Formula	Space group	Case	Functional	Remark	Enthalpy of formation [eV atom⁻¹]
Rb<sub>2</sub>WClBr<sub>5</sub>	I4mm, No. 107	-	PBEsol	-	-1.2
VWS4	Pmma	sheet, layer number N = 1	optB88-vdW	doubtful: it includes the strain energy of another functional's geometry	-1.0
InSb2AlAs4	I-4	-	r2SCAN	-	0.0
RbKScSbTe4	P2/m	-	BLYP	doubtful: it includes the strain energy of another functional's geometry	-0.9
RbZnP	P6<sub>3</sub>/mmc, No. 194	-	PBEsol	-	-0.4
BaMgCdPAs	Cmc2<sub>1</sub>, No. 36	-	r2SCAN	-	-0.9
HfZr2TiO8	Imm2	-	SOGGA	doubtful: it includes the strain energy of another functional's geometry	-3.3
alpha-zinc orthovanadate	-	-	WC	-	-2.1